Simulation summary

crystal, case, functional, remark, result
Si self-diffusion along the Σ5 (310)[001] symmetric tilt grain boundary in diamond-cubic Si, q = 0, PBEsol, not checked against measurements; not relaxed in its magnetic state; a lower path may exist, "minimum activation energy over directions, referenced to bulk diffusion -1.02 eV"
O diffusion along the metastable form of the coincidence interface of Mo(110) with two sheets of graphene, "16:22 surface unit cell match, twist angle 6.2°, graphene strain -0.1% and -2.6%", RPBE+D4, "the same calculation in r2SCAN missed its lab check; an idealized interface; its electronic state is unsure; its dispersion energy is unsure; some host atoms leave their sites in the lowest form; the path in the bulk is nearly flat, and its top is unsure; the clean interface may be only metastable", "minimum activation energy over directions, referenced to bulk diffusion 1.52 eV; activation energy in the easiest direction minus the bulk value, plus the segregation energy -2.40 eV"